Simulation summary

We ran r²SCAN on scandium chromium boride (Sc3CrB7) in Cmcm and found that its mean Bader charge (Sc) is 1.61 e, its mean Bader charge (Cr) is 0.89 e and its mean Bader charge (B) is -0.82 e.

When CmSi3N5 in P2_12_12_1 is calculated with r²SCAN, the mean Bader charge (Cm) is 2.03 e, the mean Bader charge (Si) is 3.19 e and the mean Bader charge (N) is -2.32 e.

We ran r²SCAN on lutetium tantalate (LuTaO4) in I4_1/a and found that its mean Bader charge (Lu) is 2.28 e, its mean Bader charge (Ta) is 2.94 e and its mean Bader charge (O) is -1.31 e.

When intermetallic Pd5Cu4Au4 in I4/m is calculated with r²SCAN, the mean Bader charge (Pd) is -0.12 e, the mean Bader charge (Cu) is 0.35 e and the mean Bader charge (Au) is -0.21 e.

When intermetallic V2RuGa in Immm is calculated with r²SCAN, the mean Bader charge (V) is 0.66 e, the mean Bader charge (Ru) is -1.19 e and the mean Bader charge (Ga) is -0.13 e.

We ran r²SCAN on LaRhIrSnP in P4/nmm and found that its mean Bader charge (La) is 1.63 e, its mean Bader charge (Rh) is -0.53 e, its mean Bader charge (Ir) is -1.01 e, its mean Bader charge (Sn) is 0.36 e and its mean Bader charge (P) is -0.45 e.

We ran r²SCAN on intermetallic CaLaAgSn in F-43m and found that its mean Bader charge (Ca) is 1.35 e, its mean Bader charge (La) is 1.36 e, its mean Bader charge (Ag) is -1.03 e and its mean Bader charge (Sn) is -1.68 e.

We ran r²SCAN on intermetallic CaAgGa in Pnma and found that its mean Bader charge (Ca) is 1.39 e, its mean Bader charge (Ag) is -0.95 e and its mean Bader charge (Ga) is -0.44 e.